Simulation summary

zinc silicon nitride (ZnSiN2) in R3m, under biaxial strain of -0.8% in the (0001) plane; PET-OMAD-S (machine-learned potential); elastic strain energy: 1.785 meV/atom; average in-plane stress (tensile positive): -3.361 GPa
HgBe3S2Se2 in Pmm2, -2% biaxial strain in the (010) plane; r2SCAN; V/N: 17.9 Å³/atom